First-principles data

crystal & space group & functional & atomic volume [Å3/atom] \\
\hline
Y$_2$Pd$_5$Si$_2$ & P4/mmm & vdW-DF-cx & 16.9 \\
half-Heusler ErNiBi & F$\bar{4}$3m & PBEsol+U & 21.3 \\